DFT results

| Formula | Symmetry | Case | Functional | Remark | Result | experiment |
|---|---|---|---|---|---|---|
| Sc2Fe2CSn2 | C2/m | spins alternating (010) planes | GGA-PBEsol | - | V/N 16.1 Å³ per atom | - |
| Na6AsPS8 | Pm, no. 6 | +2% strain along [001], no Poisson relaxation | r²SCAN | - | ΔE vs. the undeformed cell 1.077 meV/atom; tension-positive uniaxial stress 0.695 GPa | - |
| FeCuBr2I2 | C2, no. 5 | - | GGA-PBEsol | - | calculated energy gap 0.37 eV | - |
| wurtzite-stannite copper zinc silicon selenide | - | +1% equibiaxial strain in (010) | r²SCAN | - | calculated minimum direct band gap 0.854 eV | unstrained Cu2ZnSiSe4 (wurtz-stannite, Pmn21): smallest direct gap = 2.35 eV (300 K) |
| Bi4SnS7 | Cm, no. 8 | -4.5% [100] uniaxial strain | r²SCAN | - | electron effective mass m* 0.23 mₑ | - |
| AuCu4In | Cmmm | - | r²SCAN | - | calculated energy gap 0.00 eV | - |
| C2H6N4Se2 | P21/c, no. 14 | - | PET-MAD-S 1.6+D3(BJ) (machine-learned potential) | without LO-TO splitting | ω_max(Γ) 3324 cm⁻¹ | - |
| CoIrNi6 | P4/mmm, no. 123 | - | OFR2 | doubtful: it includes the strain energy of another functional's geometry | formation enthalpy 0.05 eV per atom | - |